| crystal | space group | theory | result |
|---|---|---|---|
| hexagonal MoPtCu | P-6m2 | HSE06 | elastic constant C13 106.9 GPa; elastic constant C33 596.5 GPa; elastic constant C44 64.68 GPa; Poisson's ratio (Hill average) 0.318; longitudinal speed of sound in a polycrystal 5.319 km/s; transverse speed of sound in a polycrystal 2.749 km/s |
| rhombohedral SrNiZn2 | R3m | PBEsol | elastic constant C13 20.33 GPa; elastic constant C33 84.33 GPa; elastic constant C44 12.06 GPa; Poisson's ratio (Hill average) 0.315; longitudinal speed of sound in a polycrystal 3.995 km/s; transverse speed of sound in a polycrystal 2.075 km/s |
| tetragonal Mg2SnSiAs4 | I-4 | PBEsol | elastic constant C13 47.03 GPa; elastic constant C33 68.51 GPa; elastic constant C44 34.70 GPa; Poisson's ratio (Hill average) 0.312; longitudinal speed of sound in a polycrystal 4.670 km/s; transverse speed of sound in a polycrystal 2.440 km/s |
| hexagonal RbBeP | P-6m2 | HSE06 | elastic constant C13 7.12 GPa; elastic constant C33 86.73 GPa; elastic constant C44 20.14 GPa; Poisson's ratio (Hill average) 0.202; longitudinal speed of sound in a polycrystal 5.447 km/s; transverse speed of sound in a polycrystal 3.329 km/s |
| CaSn2S3 | P-3m1 | PBEsol | elastic constant C13 47.61 GPa; elastic constant C33 94.31 GPa; elastic constant C44 49.94 GPa; Poisson's ratio (Hill average) 0.269; longitudinal speed of sound in a polycrystal 4.934 km/s; transverse speed of sound in a polycrystal 2.774 km/s |
| tetragonal CuAg | I41/amd | PBEsol | elastic constant C13 121.7 GPa; elastic constant C33 176.4 GPa; elastic constant C44 53.82 GPa; Drude plasma energy (mean over directions) 9.056 eV; Drude plasma energy (in the basal plane) 9.046 eV; Drude plasma energy (along c) 9.076 eV |
| hexagonal Au3Zn | P-6m2 | optB86b-vdW | elastic constant C13 121.3 GPa; elastic constant C33 212.2 GPa; elastic constant C44 32.43 GPa; Poisson's ratio (Hill average) 0.416; longitudinal speed of sound in a polycrystal 3.269 km/s; transverse speed of sound in a polycrystal 1.238 km/s |
| rhombohedral Rb2PbSe2O8 | R-3m | PBEsol | elastic constant C13 22.83 GPa; elastic constant C33 66.64 GPa; elastic constant C44 18.05 GPa; Poisson's ratio (Hill average) 0.305; longitudinal speed of sound in a polycrystal 3.430 km/s; transverse speed of sound in a polycrystal 1.817 km/s |
| hexagonal SnZnSeTe | P63mc | rVV10 | elastic constant C13 11.88 GPa; elastic constant C33 36.24 GPa; elastic constant C44 5.10 GPa; Poisson's ratio (Hill average) 0.311 |
| tetragonal Ca2ZnO2ClBr | I4mm | PBEsol | elastic constant C13 25.60 GPa; elastic constant C33 34.78 GPa; elastic constant C44 24.24 GPa; Poisson's ratio (Hill average) 0.248; longitudinal speed of sound in a polycrystal 4.727 km/s; transverse speed of sound in a polycrystal 2.735 km/s |
| tetragonal NiAg2 | I4/mmm | HSE06 | elastic constant C13 109.5 GPa; elastic constant C33 120.0 GPa; elastic constant C44 63.70 GPa; Poisson's ratio (Hill average) 0.381; longitudinal speed of sound in a polycrystal 3.893 km/s; transverse speed of sound in a polycrystal 1.706 km/s |
| SrMgAg2 | R-3m | HSE06 | elastic constant C13 17.79 GPa; elastic constant C33 39.57 GPa; elastic constant C44 14.36 GPa; Poisson's ratio (Hill average) 0.281; longitudinal speed of sound in a polycrystal 3.307 km/s; transverse speed of sound in a polycrystal 1.824 km/s |
| tetragonal ScAgSe2 | P-421m | PBEsol | elastic constant C13 56.25 GPa; elastic constant C33 87.69 GPa; elastic constant C44 39.17 GPa; Poisson's ratio (Hill average) 0.300; longitudinal speed of sound in a polycrystal 4.217 km/s; transverse speed of sound in a polycrystal 2.255 km/s |
| tetragonal Na2HgSiTe4 | I-42m | HISS | elastic constant C13 19.18 GPa; elastic constant C33 44.03 GPa; elastic constant C44 1.00 GPa; Poisson's ratio (Hill average) 0.414 |
| tetragonal MgTl2SiS4 | I-42m | PBEsol | elastic constant C13 18.48 GPa; elastic constant C33 101.7 GPa; elastic constant C44 3.77 GPa; Poisson's ratio (Hill average) 0.369 |
| tetragonal Zn3SeTe2 | I-4m2 | LDA | elastic constant C13 55.00 GPa; elastic constant C33 83.22 GPa; elastic constant C44 33.39 GPa; Poisson's ratio (Hill average) 0.333; longitudinal speed of sound in a polycrystal 4.103 km/s; transverse speed of sound in a polycrystal 2.054 km/s |
| tetragonal NaCa2AsO | P4/mmm | PBEsol | elastic constant C13 19.99 GPa; elastic constant C33 132.9 GPa; elastic constant C44 40.88 GPa; Poisson's ratio (Hill average) 0.190; longitudinal speed of sound in a polycrystal 6.152 km/s; transverse speed of sound in a polycrystal 3.808 km/s |
| trigonal HgSbAs | P3m1 | HSE06 | elastic constant C13 10.98 GPa; elastic constant C33 5.47 GPa; elastic constant C44 9.18 GPa; Poisson's ratio (Hill average) 0.203; longitudinal speed of sound in a polycrystal 1.787 km/s; transverse speed of sound in a polycrystal 1.090 km/s |
| rhombohedral RbAgF2 | R-3m | BEEF-vdW | elastic constant C13 14.73 GPa; elastic constant C33 48.88 GPa; elastic constant C44 1.54 GPa; Poisson's ratio (Hill average) 0.400; longitudinal speed of sound in a polycrystal 2.389 km/s; transverse speed of sound in a polycrystal 0.975 km/s |
| tetragonal NaN3 | I4/mcm | vdW-DF-cx | elastic constant C13 4.99 GPa; elastic constant C33 53.44 GPa; elastic constant C44 8.95 GPa; Poisson's ratio (Hill average) 0.261; longitudinal speed of sound in a polycrystal 5.130 km/s; transverse speed of sound in a polycrystal 2.918 km/s |
| tetragonal NbPt2Ni | I-4m2 | PBEsol | elastic constant C13 206.2 GPa; elastic constant C33 381.8 GPa; elastic constant C44 131.3 GPa; Drude plasma energy (mean over directions) 4.388 eV; Drude plasma energy (in the basal plane) 4.464 eV; Drude plasma energy (along c) 4.233 eV |
| SrNiO3 | P63mc | PBEsol | elastic constant C13 25.55 GPa; elastic constant C33 214.4 GPa; elastic constant C44 3.71 GPa; Poisson's ratio (Hill average) 0.361 |
| trigonal Sc2O2Se | P-3m1 | r2SCAN | elastic constant C13 89.13 GPa; elastic constant C33 243.4 GPa; elastic constant C44 90.71 GPa; Poisson's ratio (Hill average) 0.266; longitudinal speed of sound in a polycrystal 7.186 km/s; transverse speed of sound in a polycrystal 4.060 km/s |
| MgHg2Zn3S6 | P3m1 | PBEsol | elastic constant C13 46.31 GPa; elastic constant C33 123.8 GPa; elastic constant C44 18.75 GPa; Poisson's ratio (Hill average) 0.348; longitudinal speed of sound in a polycrystal 4.303 km/s; transverse speed of sound in a polycrystal 2.075 km/s |